Q: What does r2SCAN+rVV10 give for C10H12N2O2S [P-1]?
A: The principal component of the electric field gradient at the sulfur site is 20.8 ×10²¹ V/m², the η_Q(S) is 0.74, the size of the S NMR quadrupolar coupling C_Q is 34.9 MHz and the position of the highest-frequency peak in the sulfur NQR spectrum is 18.9 MHz.

Q: What does r2SCAN meta-GGA give for barium zincate [Pnma, no. 62]?
A: The bulk/shear modulus ratio is 2.40, the longitudinal sound velocity is 4.53 km/s, the transverse speed of sound is 2.34 km/s, the mean sound velocity v_m is 2.62 km/s, the Θ_D is 308 K and the minimum lattice thermal conductivity is 0.80 W/(m K).